Calculated properties

| compound | case | method | remark | result |
|---|---|---|---|---|
| M-phase (P21/c) Hf<sub>0.5</sub>Zr<sub>0.5</sub>O<sub>2</sub> (100) film with 6 layers of metal ions and vacuum on both sides | clean surfaces, Hf and Zr occupying alternate lattice planes | r2SCAN+rVV10 | the same calculation in HSE06 missed its lab check; the k-mesh can miss a band edge | bulk-referenced ionization potential (average of the two surfaces) 7.83 eV |
| a free-standing (100) film of 6 cation layers cut from monoclinic (P21/c) HfO2 | with 1 × (O replaced by 2 F) on each face per 27 Å² cell | HSE06 on r2SCAN+rVV10 geometries | not checked against measurements; the k-mesh can miss a band edge | E<sub>vac</sub> − E<sub>VBM</sub> averaged over both surfaces 9.97 eV; mean of the top- and bottom-surface EAs 4.13 eV; computed bandgap energy (counting any surface states) 5.84 eV |
| a free-standing (101) film of 8 cation layers cut from non-polar orthorhombic (Pbcn) ZrO2 | indexed on a 5.0 × 5.6 × 5.2 Å cell, bare | HSE06 on r2SCAN+rVV10 geometries | not checked against measurements; the Pbcn crystal isn't quite a minimum; the film left that phase as it relaxed, and what it became depends on the search; the k-mesh can miss a band edge | E<sub>vac</sub> − E<sub>VBM</sub> averaged over both surfaces 7.33 eV; mean of the top- and bottom-surface EAs 1.90 eV; computed bandgap energy (counting any surface states) 5.43 eV |